Computed values

We ran r2SCAN ΔSCF on r2SCAN+rVV10 geometries on a surface Cu atom (bonded to 9 Cu, and to O of the adsorbate; 0.1 Å above the adsorbate-free surface's top heavy atom; one of 2 alike) beside intact adsorbed Si(OMe)4 on bare Cu(111) surface (θ = 1.14 nm⁻²) (remark: its lab check passed, but had no case like this) and found that its Cu 2p3/2 binding energy (referenced to the Fermi level, calibrated to one measured line) is 932.46 eV, its Cu 2p3/2 relative binding energy (substrate line set to zero) is -0.34 eV, its initial-state term of ΔE$_{B}$(Cu 2p3/2) relative to the substrate line is -0.40 eV and its Cu 2p3/2 XPS shift due to final-state effects, measured from the substrate's own peak is 0.06 eV.
We ran r2SCAN ΔSCF on r2SCAN+rVV10 geometries on a surface Cu atom (bonded to 2 O; 0.7 Å below the adsorbate-free surface's top heavy atom) beside reacted GaMe3 (split into C2H6Ga (on O) and CH3O (with O from the slab, with no bond to the surface)) on clean (111) surface of Cu$_{2}$O (θ = 0.81 nm⁻²) (remark: its lab check passed, but had no case like this; another termination may be more stable; the surface is metastable, as it has a lower form; includes a rearrangement of the slab; its calibration, in a metal, may not carry over; other products may be lower; less sure for a transition metal in a compound) and found that its Cu 2p3/2 BE (vs. E$_{vac}$ of the adsorbate-free surface, one-point calibration to experiment) is 937.62 eV.
We ran HSE06 ΔSCF on r2SCAN+rVV10 geometries on a Cu atom (in C5H12CuNO; bonded to O and N, and to 2 Si of the surface) of the adsorbed product of the step Si-H* + Cu(dmap)2 → Si-Cu(dmap)* + Hdmap (dmap = 1-dimethylamino-2-propoxo) on Si(100)-(2×1), with one H on each dimer atom (coverage 0.85 per nm²) (remark: its lab check passed, but had no case like this; its calibration, in a metal, may not carry over; the product may have lower forms; less sure for a transition metal in a compound) and found that its Cu 2p3/2 BE (vs. E$_{vac}$ of the adsorbate-free surface, one-point calibration to experiment) is 937.53 eV.